DFT results

wurtzite BeO [P63mc], B on Be's site next to a vacancy of O; HSE (remark: B_Be–v_O(-3) can rearrange into a lower defect; B_Be–v_O can rearrange into a lower defect); transition level above valence band (-1/-3) 7.96 eV; transition level below conduction band (-1/-3) 1.61 eV
2H-WSe2 [P6_3/mmc], W vacancy; HSE (remark: at or just beyond a band edge in HSE06); transition level above valence band (+1/0) -0.01 eV; transition level below conduction band (+1/0) 1.45 eV
BaCuSF [P4/nmm], interstitial H atom; r2SCAN with HSE06 band edges (remark: further charges may be stable); transition level above valence band (+1/-1) 1.43 eV; transition level below conduction band (+1/-1) 1.33 eV
beta-Si3N4 [P63/m], P on Si's site next to Si on N's site; PBE0 (remark: P_Si–Si_N(-2) can rearrange into a lower defect; some electrons of P_Si–Si_N(-3) may be the host's own; P_Si–Si_N can rearrange into a lower defect); transition level above valence band (-2/-3) 5.74 eV
ZnIn2TeSe3 [P1], Mg substituting for In, Wyckoff position 1a (0.49, 0.52, 0.0); HSE (remark: further charges may be stable); transition level above valence band (0/-1) 0.04 eV; transition level below conduction band (0/-1) 1.62 eV
β-RbSmMo2O8, Sm vacancy; HSE (remark: further charges may be stable; 4f levels left out); transition level above valence band (+1/0) 1.10 eV; transition level below conduction band (+1/0) 4.00 eV; transition level above valence band (0/-1) 2.37 eV; transition level below conduction band (0/-1) 2.74 eV; transition level above valence band (-1/-3) 2.49 eV; transition level below conduction band (-1/-3) 2.62 eV
Sr(NO3)2 [Pa-3], O self-interstitial; DD-RSH-CAM; transition level above valence band (+1/0) 3.40 eV; transition level below conduction band (+1/0) 5.86 eV; transition level above valence band (0/-1) 5.46 eV; transition level below conduction band (0/-1) 3.80 eV; transition level above valence band (-1/-2) 6.70 eV; transition level below conduction band (-1/-2) 2.56 eV
alpha-quartz SiO2, Mg substituting for Si paired with an interstitial F atom; HSE (remark: Mg_Si–F_i(+2) can rearrange into a lower defect; the host may rearrange around Mg_Si–F_i(+2); Mg_Si–F_i(+1) can rearrange into a lower defect; the host may rearrange around Mg_Si–F_i(+1); Mg_Si–F_i can rearrange into a lower defect); transition level above valence band (+2/+1) 0.48 eV; transition level below conduction band (+2/+1) 7.30 eV
Zn3Se2S [Cc], S-on-Zn antisite defect, Wyckoff position 4a (0.02, 0.42, 0.01); DD-RSH-CAM; transition level above valence band (-1/-2) 2.24 eV; transition level below conduction band (-1/-2) 1.07 eV
rutile SnO2, N substituting for O paired with an O vacancy; r²SCAN; transition level above valence band (+2/+1) 0.56 eV
AsO2 [Pnma], interstitial H atom; r2SCAN+rVV10 with HSE06 band edges; transition level above valence band (+1/-1) 2.96 eV; transition level below conduction band (+1/-1) 2.57 eV
Sr3ZnPdO6 [R-3c], Sr vacancy; r2SCAN with HSE06 band edges; transition level above valence band (-1/-2) 0.91 eV; transition level below conduction band (-1/-2) 2.91 eV